Computed values

Calculations on the (11-20) surface of SnGeSeTe (R3m) (8.5 Å film) with GGA-PBE yield a mean nearest-neighbour (NN) spacing of 2.712 angstrom, a height difference between the highest and lowest nuclei in the film of 6.524 angstrom and a closest atom–atom distance of 2.630 angstrom. With GGA-PBE, we obtain for the (100) surface of NbW2 (I4/mmm) (8.0 Å film) a mean nearest-neighbour (NN) spacing of 2.669 angstrom, a height difference between the highest and lowest nuclei in the film of 6.550 angstrom and a closest atom–atom distance of 2.552 angstrom. Calculations on B27-BTi (001) (9.1 Å film) with GGA-PBEsol yield a mean nearest-neighbour (NN) spacing of 2.014 angstrom, a height difference between the highest and lowest nuclei in the film of 7.962 angstrom and a closest atom–atom distance of 1.740 angstrom. With GGA-PBEsol, we obtain for AuCuSn2 (11-20) (P-3m1) (6.3 Å film) a mean nearest-neighbour (NN) spacing of 2.644 angstrom, a height difference between the highest and lowest nuclei in the film of 4.243 angstrom and a closest atom–atom distance of 2.598 angstrom. With GGA-PBEsol, we obtain for Hg2MgS2Se (11-20) (P3m1) (4.2 Å film) a mean nearest-neighbour (NN) spacing of 2.388 angstrom, a height difference between the highest and lowest nuclei in the film of 2.868 angstrom and a closest atom–atom distance of 2.347 angstrom. With GGA-PBEsol, we obtain for the (110) surface of L10 CoPt (P4/mmm) (7.5 Å film) a mean nearest-neighbour (NN) spacing of 2.535 angstrom, a height difference between the highest and lowest nuclei in the film of 5.603 angstrom and a closest atom–atom distance of 2.520 angstrom. Calculations on MoSi8Ta2W (010) (Cmm2) (8.0 Å film) with GGA-PBE yield a mean nearest-neighbour (NN) spacing of 2.549 angstrom, a height difference between the highest and lowest nuclei in the film of 6.473 angstrom and a closest atom–atom distance of 2.524 angstrom. Calculations on the (010) surface of SnGeSiN4 (P21/m) (4.7 Å film) with DFT-LDA yield a mean nearest-neighbour (NN) spacing of 1.766 angstrom, a height difference between the highest and lowest nuclei in the film of 3.782 angstrom and a closest atom–atom distance of 1.618 angstrom. With GGA-PBEsol, we obtain for Co3Fe (111) (Pm-3m) (8.0 Å film) a mean nearest-neighbour (NN) spacing of 2.421 angstrom, a height difference between the highest and lowest nuclei in the film of 6.077 angstrom and a closest atom–atom distance of 2.410 angstrom. Calculations on a sheet of Cd2ZnCl6 (C2/m) (1 layer) with PBE+D3(BJ) yield a mean nearest-neighbour (NN) spacing of 2.552 angstrom, a thickness excluding van der Waals radii of 2.985 angstrom, a lattice parameter a of 3.744 angstrom and a unit-cell parameter b of 19.55 angstrom. With GGA-PBE, we obtain for the (11-20) surface of HfZrCN (R3m) (9.8 Å film) a mean nearest-neighbour (NN) spacing of 2.208 angstrom, a height difference between the highest and lowest nuclei in the film of 8.139 angstrom and a closest atom–atom distance of 2.135 angstrom. With GGA-PBE, we obtain for wurtzite GaSb (11-20) (P63mc) (4.4 Å film) a mean nearest-neighbour (NN) spacing of 2.635 angstrom, a height difference between the highest and lowest nuclei in the film of 2.732 angstrom and a closest atom–atom distance of 2.635 angstrom. Calculations on a (10-11) slab of Cu2Th (about 10 Å thick, with Al for the outermost Cu) with GGA-PBEsol yield a mean nearest-neighbour (NN) spacing of 2.642 angstrom, a thickness excluding van der Waals radii of 7.772 angstrom and a separation between a replacement atom and the closest atom in the rest of the thin film of 2.479 angstrom. Calculations on rutile CrO2 (100) (P42/mnm) (4.4 Å film) with GGA-PBEsol yield a mean nearest-neighbour (NN) spacing of 1.778 angstrom, a height difference between the highest and lowest nuclei in the film of 3.858 angstrom and a closest atom–atom distance of 1.773 angstrom. Calculations on a two-dimensional crystal of HfPtSe4 with GGA-PBE yield a mean nearest-neighbour (NN) spacing of 2.572 angstrom, a thickness excluding van der Waals radii of 3.301 angstrom, a lattice parameter a of 6.481 angstrom, a unit-cell parameter b of 7.233 angstrom and a mean interatomic distance between hafnium and its 6 nearest neighbouring atoms of 2.679 angstrom. With GGA-PBE, we obtain for HfLi2N2 (10-11) (P-3m1) (5.0 Å film) a mean nearest-neighbour (NN) spacing of 2.045 angstrom, a height difference between the highest and lowest nuclei in the film of 4.424 angstrom and a closest atom–atom distance of 1.933 angstrom.